{"compound": "gaseous MoO2Cl2(py)", "system": "py: pyridine", "method": "PBE0-D3(BJ)", "central-atom-to-ligand Mo-O distance [Å]": 1.673, "closest Mo-Cl separation between the central atom and its ligands [Å]": 2.282, "longest Mo-Cl bond length, centre to ligand [Å]": 2.325, "central-atom-to-ligand Mo-N distance [Å]": 2.301, "IAO atomic charge at the Mo centre [e]": 1.59, "net atomic charge of the central molybdenum atom by Bader partitioning [e]": 2.54}